Formula & Space group & Theory & Mean hole mass [mₑ] \\
\hline
LiCu3HfTe4 & P-43m & r²SCAN+rVV10, averaged at 300 K & 0.67 \\
Rb3ScP2 & Ibam & r²SCAN, averaged at 300 K & 0.92 \\
NaAgBr2 & P4/mmm & r²SCAN+rVV10, averaged at 300 K & 0.68 \\
demicheleite-(I) (BiSI) & Pnma & r²SCAN+D4, averaged at 300 K & 1.36 \\